P21/c TaON(100) grown on R-3 ZnPtF6(01-12) | r2SCAN+rVV10 | work of separation: 1.15 J/m² | shortest distance across: 2.01 Å | interface dipole: -1.09 eV
Ga(010) on C(001) (diamond structure) | r2SCAN+rVV10 with HSE06 band edges | electron barrier: 4.45 eV
Pnma GaO2H(100) grown on Pm-3m LaAlO3(110) | r2SCAN+rVV10 | work of separation: 1.76 J/m² | shortest distance across: 1.87 Å | interface dipole: 0.34 eV
I4/mmm MoSi2(110) grown on Pnnm FeAs2(010) | r2SCAN+rVV10 | shortest distance across: 2.35 Å | interface dipole: -0.77 eV
interface of LaxBi1−xInO3 (x = 0.5) with Y0.5Bi0.5Sc0.5In0.5O3 on La0.5Bi0.5InO3(001) | a dielectric-dependent hybrid + spin-orbit coupling | hole barrier from the first layer into the second: 0.079 eV | calculated first layer's gap: 3.988 eV | calculated second layer's gap: 4.280 eV
P63/mcm Hf5Si3(0001) on Fm-3m SrF2(111) | r2SCAN+rVV10 with HSE06 band edges (remark: this method failed a lab check: a barrier's change between two metals on one substrate) | electron barrier: 2.02 eV | hole barrier: 7.05 eV
a-Si0.6Tb0.4O1.8/single-layer WS2 interface | r2SCAN with hybrid band edges (remark: a learned potential made the glass; this method failed its lab check; 4f levels left out) | electron barrier: 2.504 eV | hole barrier: 2.789 eV
a-Sc0.5Si0.5O1.5N0.17/GaN interface | r2SCAN with hybrid band edges (remark: a learned potential made the glass) | hole barrier: 0.619 eV